{"compound": "tetragonal BiMg₂Li₂As", "space_group": "P4mm, #99", "system": "1/1 SL", "method": "PBEsol", "density of states N(E) averaged over approximately E_F ± 0.4 eV [states/eV per atom]": 0.168}
{"compound": "orthorhombic PtMnSe₂", "space_group": "Pmma, #51", "method": "PBEsol", "heat of formation [eV/atom]": -0.13}
{"compound": "CuAu-I-type Ga₂SbAs", "system": "1/1 SL", "method": "PET-OMAD-S (machine-learned potential)", "volume [A^3/atom]": 25.5}
{"compound": "MgZnO2", "space_group": "P-4m2", "system": "4 + 4 superlattice", "method": "PBEsol", "volume [A^3/atom]": 11.9}
{"compound": "Bi₂SeTe₂", "system": "isolated sheet, parallel bilayer, Te-on-Te stacking", "method": "HSEsol", "theoretical E_g (direct) [eV]": 0.876}
{"compound": "trigonal AlInPSb", "space_group": "P3m1, #156", "method": "r2SCAN", "density of states N(E) averaged over approximately E_F ± 0.4 eV [states/eV per atom]": 0.071}
{"compound": "tetragonal Hf₂GeSiO₈", "space_group": "I4̄, #82", "method": "PBEsol", "remark": "doubtful", "directional harmonic mean hole mass ⟨1/m_h*⟩⁻¹ [mₑ]": 1.450}
{"compound": "orthorhombic Bi₂Nb₃TaP₂", "space_group": "Pmm2, #25", "method": "rSCAN", "density of states N(E) averaged over approximately E_F ± 0.4 eV [states/eV per atom]": 0.407}
{"compound": "In₂TeSe", "system": "isolated sheet, bilayer, 0° twist, Se atop Te", "method": "optB88-vdW", "remark": "doubtful", "VBM depth below vacuum [eV]": 4.56}
{"compound": "GaAlP2", "space_group": "P-4m2", "method": "PBE", "remark": "doubtful", "average electron effective mass [mₑ]": 0.48}
{"compound": "rocksalt ZrN", "method": "vdW-DF-cx", "theoretical band gap E_g [eV]": 0.00, "measured": "band gap 0 eV (NaCl type, a metal, no gap)"}
{"compound": "BaSrPt2As2", "space_group": "P-3m1", "method": "PBEsol", "a-axis lattice constant [Å]": 4.270, "length of lattice vector c [Å]": 9.246, "mass density [g/cm³]": 8.700, "average nearest-neighbor distance ⟨d_NN⟩ [Å]": 2.765, "average nearest-neighbor distance around As (CN = 3) [Å]": 2.466}